intermetallic RhSn (space group P2<sub>1</sub>3, No. 198), (001) surface plane, film thickness 5.1 Å
functional: DFT (PBEsol)
avg. NN distance r<sub>NN</sub>: 2.626 Å
slab thickness between the outermost nuclei: 3.461 Å
shortest interatomic distance d<sub>min</sub>: 2.588 Å